Calculated properties

Ti2TaV3C4 [C2] | HSE06 hybrid DFT | calculated energy band gap: 0.00 eV
TaAg₃SSe₃ [R3m] | PET-MAD-S 1.6+D3(BJ) (machine-learned potential) | elastic modulus C44: 13.91 GPa | polycrystalline Poisson's ratio ν (Hill average): 0.340 | polycrystalline longitudinal sound velocity: 2.454 km/s | transverse sound velocity vt of the polycrystalline aggregate: 1.209 km/s | ΘD (elastic): 132.0 K
AlLa₂Ge [Amm2] | MACE-MPA-0 (machine-learned potential) | minimum optical phonon frequency ω_min at the Γ point (imaginary modes negative): 68.87 cm⁻¹
CuSr₂LiO₄ [P4/mmm] | SevenNet-0 (machine-learned potential) | mean atomic volume: 13.6 A^3/atom
HfKF₅ [Immm] | DFT (PBEsol) (remark: without LO-TO splitting) | highest Γ-point phonon frequency: 612 cm⁻¹
AlBa [Pm3̄m] | SCAN | calculated energy band gap: 0.00 eV
Rb2NaLiZn2Se4 [C222] | r2SCAN meta-GGA | electron band mass: 0.22 m_0
Ni₉CoMn₂ [P3̄m1] | DFT (PBEsol) | ΔHf: -0.05 eV per atom
alpha-PbF₂ | r2SCAN meta-GGA | ΔHf: -2.58 eV per atom; vs observed: formation enthalpy = -677 kJ/mol (orthorhombic)
Ti3Ru2Ir [P4/mmm] | N12 | mean atomic volume: 14.3 A^3/atom
Cu₂SiS₂Se [Imm2] | r2SCAN meta-GGA | a-axis lattice constant: 3.744 Å | unit-cell edge length b: 11.05 Å | unit-cell edge length c: 5.372 Å | mass density: 4.458 g/cm³ | nearest-neighbor distance averaged over all atoms: 2.205 Å
La₂CaGeN [P4/mmm] | rev-vdW-DF2 | mean density of states in a window of roughly ±0.2 eV centred on EF: 0.428 states/eV per atom
CsCl-type RuV | HISS | mean density of states in a window of roughly ±0.2 eV centred on EF: 1.127 states/eV per atom | ⟨vF⟩: 4.333 10⁵ m/s
ReHfSi [P6̄2m] | BLYP (remark: doubtful: it includes the strain energy of another functional's geometry) | ΔHf: -0.58 eV per atom
TiRu₂CN₂ [I4/mmm] | r2SCAN meta-GGA | mean atomic volume: 9.9 A^3/atom
AuGaSiSe4 [I-4] | DFT (PBEsol) | electron band mass: 0.14 m_0